SrAg2GeS4 (space group I222)
functional: GW (G₀W₀@r2SCAN)
Z factor at the valence band edge: 0.77
quasiparticle renormalization factor Z at the CBM: 0.80

FrRbTeF6 (space group P3)
functional: r2SCAN shifted to the HSE06 gap
refractive index in the long-wavelength limit: 1.60
electronic part of the relative permittivity (ε_el): 2.57
n(589 nm): 1.62
Δn (long-wavelength limit): 0.061
optical anisotropy Δn (589 nm): 0.066
constringence: 46

Na4MnCl6F (space group I-4m2)
functional: r2SCAN+U+rVV10
calculated min. direct gap: 0.60 eV

NbV5Cr6 (space group Immm)
functional: r2SCAN meta-GGA
average volume per atom: 13.2 Å3/atom

MnWO3F2 (space group Cmcm)
functional: r2SCAN+U shifted to the HSE06 gap
energy at which direct absorption first reaches 1 per micrometre: 3.80 eV
calculated optical absorption onset relative to E_g: 0.10 eV
energy at which direct absorption first reaches 10 per micrometre: 4.71 eV
direct-transition absorption coefficient α(589 nm): 0.00 per μm
ideal solar cell efficiency for a 0.5 μm thick absorber with direct absorption only: 0.3 %

NaScCl4 (space group C2/c)
functional: r2SCAN+rVV10
calculated energy gap: 3.94 eV

MgCu4Si2 (space group R-3m)
functional: r2SCAN meta-GGA
shear modulus G: 37.6 GPa
elastic modulus (E): 100 GPa
Poisson ratio: 0.34
ρ_calc: 5.75 g cm⁻³
K: 96.2 GPa
universal anisotropic index: 4.4

Ag3Zn (space group C2/m)
functional: r2SCAN meta-GGA
Fermi-level DOS projected onto Ag 4d orbitals (per eV per Ag atom): 0.037
Fermi-level DOS projected onto Zn 3d orbitals (per eV per Zn atom): 0.005

Ca3CuAl3Sn2 (space group P-62m)
functional: r2SCAN meta-GGA
5p-projected electron count per Sn site in the occupied bands: 3.6
Sn 5p-band center vs. E_F (occupied states): -2.19 eV

Ca2RhPtGe4 (space group Amm2)
functional: r2SCAN meta-GGA
average volume per atom: 19.2 Å3/atom

MgRuRh6 (space group P4/mmm)
functional: r2SCAN meta-GGA
avg. Bader vol. (Mg): 4.9 Å^3
avg. Bader vol. (Ru): 13.3 Å^3
avg. Bader vol. (Rh): 15.5 Å^3

KNaPuBr6 (space group P-31c)
functional: r2SCAN+U
modulus of the sodium nuclear quadrupole coupling e²Qq/h: 0.323 MHz
position of the highest-frequency peak in the sodium NQR spectrum: 0.179 MHz
EFG tensor eigenvalue V_zz for Br: 13.8 ×10²¹ V/m²
asymmetry parameter η of the Br EFG tensor: 0.40
modulus of the bromine nuclear quadrupole coupling e²Qq/h: 103 MHz
position of the highest-frequency peak in the bromine NQR spectrum: 52.8 MHz